Computed values

DFT-r2SCAN gives ZrTaSi2 in Pmc2_1, #26 a room-temperature resistivity of 30.6 uOhm cm. DFT-PBEsol predicts that Hf4PtPd in P4/mmm, #123 has a room-temperature resistivity of 15.0 uOhm cm. DFT-r2SCAN gives AuAgCu2 in I4/mmm, #139 a ρλ figure of merit for basal-plane transport of 8.311 10⁻¹⁶ Ω m² and an out-of-plane (c-axis) ρλ product of 8.243 10⁻¹⁶ Ω m². DFT-HSE06 gives Sr4SbPBr2 in I-4m2, #119 a volume per atom of 34.5 A^3/atom.